cubic carbon in Fd-3m, V_C⁰ center, 32-atom cell
functional: DFT (PBE)
cell spin magnetic moment: 2 μB
highest spin magnetic moment among all atomic sites: 0.202 μB

GaAl3N4 in Pm, C substituting for N (site 2 of 4), 1 in 16
functional: r2SCAN meta-GGA
cell spin magnetic moment: 0.998 μB
highest spin magnetic moment among all atomic sites: 0.332 μB

rhombohedral scandium trichloride in R-3, V_Sc⁰ center, under +1.5% of biaxial strain in the (0001) plane, 32-atom cell
functional: PBE+D3(BJ)
cell spin magnetic moment: 3 μB
highest spin magnetic moment among all atomic sites: 0.388 μB

W2S3Se in P3m1, neutral S-on-W antisite (next to 6 S), 24-atom cell
functional: DFT-LDA
remark: doubtful
cell spin magnetic moment: 0.112 μB
highest spin magnetic moment among all atomic sites: 0.017 μB